With r2SCAN meta-GGA, we obtain for B substituting for Si at the coincidence interface of C54 TiSi2(001) with N-terminated TiN(111) (most stable site, one solute atom per 1.38 nm², matched at 7:19 surface cells, rotated by 4.2°, TiN strained by -3.1% and -3.6%, with a the shortest axis and c the longest) (remark: an idealized interface, with no sites tried inside the TiN) a minimum B-Si distance from the solute of 1.97 Å, a minimum B-Ti distance from the solute of 2.41 Å, a net Bader charge of the B solute of -2.26 e and a V_Vor(B solute) of 11.6 Å^3.